Calculated properties

According to rev-vdW-DF2, the splitting of surface-bound SiF2I into surface-bound SiFI and one fluorine adatom on the silicon/titanium-terminated (131) face of C54 TiSi2 (a-axis shortest, c-axis longest) has a F-Si bond length in the transition state (breaking bond) of 2.15 angstrom, a magnitude of the TS imaginary frequency with the slab atoms held fixed of 166 cm^-1, a Q_ads^TS (Bader, net) of -0.81 e and a zero-point energy contribution to the forward activation barrier of -0.02 eV.